Compound; Space group; System; Functional; Result
AlGa₄Pt₃La₂; No. 115; Ba at the La position, 1 in 8; r2SCAN; D(E) averaged from about 0.4 eV below to about 0.4 eV above EF 0.532 states/eV per atom
InAl₃Ga₄Mn₄; No. 44; -; r2SCAN; "D(E) averaged from about 0.4 eV below to about 0.4 eV above EF 0.450 states/eV per atom; spin polarization ratio near the Fermi energy -21.46 %; largest local magnetic moment (spin contribution) 2.553 μ_B"